KNi2Te3 (P-3m1) by DFT-r2SCAN => cell volume per atom 28.3 Å^3/atom
CaUO3 (Pnma) by r2SCAN+rVV10 => cell volume per atom 14.8 Å^3/atom
RbTaO3 (R3m) by r2SCAN+rVV10 => ΔEf -2.90 eV/atom
MnWICl4 (C2) by r2SCAN+U => ΔEf -1.09 eV/atom
LaOs2Ga2B (P4/mmm) by DFT-r2SCAN => cell volume per atom 16.6 Å^3/atom
KAgPdBr6 (R3) by r2SCAN+rVV10 => magnetic moment 0.00 Bohr magnetons per atom
Cu2ZrS3 (P-3m1) by DFT-r2SCAN => magnetic moment 0.00 Bohr magnetons per atom
CsTlCl2 (Fm-3m) by HSEsol => calculated direct band gap 5.07 eV, calculated electronic band gap Eg with SOC included 4.45 eV, D_calc 5.57 g/cm^3, formation energy with respect to competing phases 36 meV per atom
CaFeNiAs2 (I-4m2) by DFT-r2SCAN => D_calc 5.82 g/cm^3, formation energy with respect to competing phases 8 meV per atom, crystal binding energy relative to isolated atoms 4.07 eV/atom, N(EF) 0.39 per eV per atom
Li2Mg(CO3)2 (P-3) by PBE0 => calculated direct band gap 7.84 eV, D_calc 2.06 g/cm^3, formation energy with respect to competing phases 47 meV per atom
BaYCo2O6 (P4/mmm) by DFT-r2SCAN => ΔEf -2.17 eV/atom
cubic perovskite CsSrCl3 by r2SCAN0 => magnetic moment 0.00 Bohr magnetons per atom
FeBr3 (P6_3/mcm) by r2SCAN+rVV10 => magnetic moment 0.00 Bohr magnetons per atom
Ta3VO6 (P6_3/mcm) by DFT-PBE => maximum local moment m_max 1.75 μB, spontaneous magnetization 0.21 T, Fermi-level spin polarization magnitude 86 %, energy change from FM to the most stable non-FM ordering 30 meV per magnetic atom
La9Co (P-3m1) by DFT-r2SCAN => D_calc 5.95 g/cm^3, crystal binding energy relative to isolated atoms 4.03 eV/atom, N(EF) 0.92 per eV per atom
NbIrSi (F-43m) by r2SCAN+rVV10 => magnetic moment 0.00 Bohr magnetons per atom